Al1 Ga1 N2 [R3m, #160], superlattice with 1/1 periodicity
functional: DFT-r2SCAN
density: 4.742 g/cm3
average nearest-neighbor distance: 1.902 Å
lattice parameter a: 3.137 Å
unit cell dimension c: 15.37 Å
mean interatomic distance between gallium and its 4 nearest neighbouring atoms: 1.943 Å
mean interatomic distance between aluminum and its 4 nearest neighbouring atoms: 1.900 Å

Al3 La1 Ru1 [Pm3̄m, #221]
functional: MACE-MPA-0 (machine-learned potential)
mean atomic volume: 21 Å3/atom

Pd1 Pt1 Si1 [P4/nmm, #129]
functional: MACE-MPA-0 (machine-learned potential)
ΔE_f: -0.6 eV atom⁻¹

In2 La1 Rh1 [Cmcm, #63]
functional: DFT-PBEsol
ΔE_f: -0.7 eV atom⁻¹

La2 O2 S1 Te1 [Aem2, #39], superlattice with 2/2 periodicity
functional: DFT-r2SCAN
ΔE_f: -2.8 eV atom⁻¹

Al1 P1 Sb1 Tl1 [Pmm2, #25]
functional: PET-OMat-S+D3(BJ) (machine-learned potential)
Θ_D (elastic): 223.7 K

Bi2 Po2 S1, ultrathin sheet, parallel bilayer, Po-on-Bi stacking
functional: PBEsol+D3
computed E_g^dir: 0.548 eV

Hf3 Ir2 Ru4 Zr3 [P4/mmm, #123], superlattice with 1/1 periodicity
functional: DFT-PBEsol
mean atomic volume: 17 Å3/atom

Co4 Cu1 W1 [F4̄3m, #216]
functional: PET-OMat-S (machine-learned potential)
Poisson's ratio (Hill): 0.313
longitudinal acoustic velocity (polycrystalline average): 5.358 km/s
aggregate shear-wave velocity V_S: 2.798 km/s
Θ_D (elastic): 412.1 K

Cu2 O3 Pb1 [Pmmn, #59]
functional: SevenNet-l3i5 (machine-learned potential)
Voigt–Reuss–Hill shear modulus: 15.82 GPa
aggregate Young's modulus Y (VRH): 40.60 GPa
ω_max(Γ) of the simulation cell: 570.2 cm^-1
Poisson's ratio (Hill): 0.283
longitudinal acoustic velocity (polycrystalline average): 2.794 km/s
aggregate shear-wave velocity V_S: 1.536 km/s

Al1 Ga2 Mg1 Zn4 [C2/m, #12], superlattice with 1/1 periodicity
functional: DFT-r2SCAN
ΔE_f: 0.0 eV atom⁻¹

Al2SeS [Cmmm], 1 + 1 superlattice
functional: DFT-HSE06
mean atomic volume: 19 Å3/atom

Ag1 Rh1 W2 [P4/mmm, #123]
functional: DFT-HSE06
N(E) within ~0.4 eV of E_F: 0.634 states/eV per atom

Ca1 Cl1 S1 Tl1, ultrathin sheet, parallel bilayer, Tl-on-Ca stacking
functional: HSE12s
remark: doubtful
electron affinity (EA): 6.1 eV

Ba1 Ni3 [R3̄m, #166]
functional: WC
N(E) within ~0.4 eV of E_F: 1.160 states/eV per atom

Ge1 Ru2 Si1 Zr1 [Pmmn, #59], superlattice with 2/2 periodicity
functional: PBEsol+DMFT
computed energy gap: 0.0 eV

C2 Nb1 V1 [P4/mmm, #123], superlattice with 1/1 periodicity
functional: DFT-r2SCAN
N(E) within ~0.4 eV of E_F: 0.504 states/eV per atom

Ga1 Pd2 Sr2 [Fdd2, #43]
functional: DFT-HSE06
remark: doubtful: it includes the strain energy of another functional's geometry
ΔE_f: -0.8 eV atom⁻¹

N1 Ti2 Zn1 [R3̄m, #166]
functional: WC
N(E) within ~0.4 eV of E_F: 0.598 states/eV per atom

CaIrO3-type MgGeO₃
functional: DFT-PBEsol
ΔE_f: -2.1 eV atom⁻¹
experiment: MgGeO3 (phase not stated): formation enthalpy -1208.3 kJ/mol (298 K)

Cd1 Pb2 S3 [Immm, #71]
functional: PET-OMAD-S (machine-learned potential)
bulk elastic modulus: 57 GPa

B1 Li1 S2 [I4̄2d, #122]
functional: MACE-MPA-0 (machine-learned potential)
mean atomic volume: 15 Å3/atom

Mo2 V1 [P3̄m1, #164]
functional: rev-vdW-DF2
N(E) within ~0.4 eV of E_F: 0.615 states/eV per atom

Ge3 Pt4 Si1 Ta4 [Pm, #6]
functional: DFT-r2SCAN
mean atomic volume: 16 Å3/atom